Computed values

compound & space group & system & method & remark & result \\
\hline
tantalum at the coincidence-lattice interface between the (001) faces of Cu and TiN & - & area per solute 0.83 nm², supercell with 13:9 surface cells, rotation angle 33.7°, in-plane strains in TiN of 1.5% and 1.5% & PBEsol & the same calculation in r2SCAN missed its lab check; an idealized interface, with no sites tried inside the TiN & Rice-Wang change in the work of separation per solute atom (negative if embrittling) (solute on the Cu fracture surface) 1.73 eV \\
diffusion of the Cu vacancy in bulk θ-CuAl2 & - & - & r²SCAN & this method missed its lab check & migration barrier 0.84 eV \\
Al vacancy near the interface of Al$_{0.5}$Ga$_{0.5}$N strained in-plane to the GaN(0001) lattice & - & Al$_{0.5}$Ga$_{0.5}$N side of interface 2, which is the N-polar (000$\bar{1}$) face of GaN, 1.0 Å in, 4 N nearest neighbours & HSE06 & one site in one model; a broken-symmetry spin state; this method missed its lab check & effective correlation energy U (charge 0) 0.66 eV \\
bare (110) face of AlAs & - & reaction GaCl3(g) → GaCl2* + Cl* (dissociative adsorption; GaCl2 goes to the As atom and Cl to the Al atom) at two bonded surface atoms (bare Al and bare As), lateral cell size 1.36 nm² & r2SCAN+rVV10 & the saddle may be that of another motion & zero-point correction to the activation barrier (from the adsorbed state) 0.00 eV; zero-point correction to the transition-state energy (relative to the separated reactants) 0.02 eV \\
bare GaN(10$\bar{1}$0) surface & - & ordered monolayer of the amine C18H39N (R-NH2 → RNH2*, R = octadecyl), 3.04 molecules/nm², 1 per cell & optB88-vdW on rev-vdW-DF2 geometries & not checked against measurements; protons moved, so the layer isn't quite the equation's product & reaction energy per molecule (from the uncoated surface and the gas, negative if favourable) -4.12 eV \\
θ-TaN(0001), with a full layer of NH in the places of the next N & - & reaction N-Ta(NtBu)(NEt2)2* + H → N-Ta(NtBu)(NEt2)(NEtCHMe)* + H2 (hydrogen abstraction by a radical; following N-H* + Ta(NtBu)(NEt2)3 → N-Ta(NtBu)(NEt2)2* + HNEt2; the grafted Ta is bonded to one N of the surface), lateral cell area of 0.89 nm² & RPBE//r2SCAN+rVV10 & not checked against measurements; a structure isn't fully relaxed; its electronic state is in doubt & reaction energy (from the separated reactants to the separated products) -0.99 eV; reaction energy (from the separated reactants to the separated products, at the best site found) -1.81 eV; reaction energy (from the separated reactants to the adsorbed products, before desorption) -0.92 eV \\
Al(Me-amd)(C2H5) adsorbed on Al/Cu-terminated η2-CuAl(001) (axes b < c < a) & - & Me-amd: N,N'-dimethylacetamidinate & rev-vdW-DF2 & - & longest Al-N bond length within the adsorbate 1.97 Å; longest C-N bond length within the adsorbate 1.55 Å \\
initially clean Si(111)-(2×2) adatom–rest-atom surface after adsorption of 7.8 Br atoms per nm² & - & removal of one surface atom as SiBr2(g), A = 1.53 nm² per surface cell & rev-vdW-DF2//r2SCAN+rVV10 & not checked against measurements; a rebuilt layer, which a real surface needn't reach; an upper bound & removal energy (at the easiest site found, with any ligands taken from the surface) 3.29 eV \\
a-Al$_{2}$O$_{3}$-coated a-InGaZnO$_{4}$ & - & Al atom (bonded to 4 O at 1.67 to 1.89 Å; 2.7 Å from the defect's centre; 4.1 Å into the amorphous Al2O3 from the interface) at an O vacancy with added N (charge +5; 1.8 Å into the amorphous Al2O3 from the interface) in a stack & r2SCAN ΔSCF on HSE06 geometries & atoms' shifts narrowly missed their lab check; one small model of the interface; includes a wider rearrangement of the stack; an unsure alignment; atoms move off their sites; the frozen core made Al's shifts 12% off in test molecules & core-level Al 2p binding-energy shift (relative to the mean line inside the amorphous Al2O3 without the defect) 1.20 eV \\
gaseous Te(NH2) & - & name: amidotellurium & binary-encounter-Bethe (BEB) theory on G0W0 levels//ωB97X-D3(BJ) & not checked against measurements & electron-impact ionization rate coefficient (Maxwellian electrons, kT = 2 eV) 8.9e-16 m³/s; electron-impact ionization rate coefficient (Maxwellian electrons, kT = 3 eV) 4.9e-15 m³/s; electron-impact ionization rate coefficient (Maxwellian electrons, kT = 5 eV) 2.2e-14 m³/s; electron-impact ionization rate coefficient (Maxwellian electrons, kT = 10 eV) 8.4e-14 m³/s \\
clean copper (100) surface & - & ordered monolayer of the carboxylic acid C13H23F3O2 (R-COOH → RCOO* + ½ H2, R = 12,12,12-trifluorododecyl), 3.16 molecules/nm², 1 per cell & r2SCAN+rVV10 on rev-vdW-DF2 geometries & not checked against measurements & reaction energy per molecule (from the uncoated surface and the gas, negative if favourable) -2.17 eV; work function of the uncoated surface 4.66 eV \\
monoclinic HfO2 & P21/c & Ba on Hf's site next to W on Hf's site, charge +1, spin 1/2, about C1 symmetry, nucleus: O with 3 Hf at 2.01 to 2.88 Å, 1 O at 2.03 Å and 1 Ba at 2.45 Å, 2.03 Å from the atom with the most spin & HSE06 & a lower, rearranged state exists & principal ¹⁷O hyperfine value (smallest in size) 2.61 MHz; principal ¹⁷O hyperfine value (middle in size) 4.23 MHz; principal ¹⁷O hyperfine value (largest in size) -207 MHz; core-polarization part of the isotropic ¹⁷O hyperfine coupling 60.4 MHz \\